Computed values

- Ca$_2$Pt$_3$PdGe$_4$ (space group No. 115), $\mathrm{Pd_{Pt}}$ (q = 0) (4-fold site), 30-atom host supercell: rev-vdW-DF2 mean density of states in a window of roughly ±0.4 eV centred on E$_F$ 0.481 states/eV per atom
- RuPdAs (space group No. 216), $\mathrm{P_{As}}$, 1/16 substitution: HISS mean density of states in a window of roughly ±0.4 eV centred on E$_F$ 0.321 states/eV per atom
- BaSrFeO4 (space group Cmcm), neutral Sr vacancy, 28-atom cell: r2SCAN mean density of states in a window of roughly ±0.4 eV centred on E$_F$ 0.167 states/eV per atom, near-E$_F$ spin polarization -8.70 %, cell spin magnetic moment 14.06 μ_B, largest local magnetic moment (spin contribution) 2.939 μ_B
- Sn7Ge2Si5 (space group Imm2): PBEsol (remark: doubtful: it relaxed to a cell whose proportions differ from the given one's by over 8%) mean density of states in a window of roughly ±0.4 eV centred on E$_F$ 0.147 states/eV per atom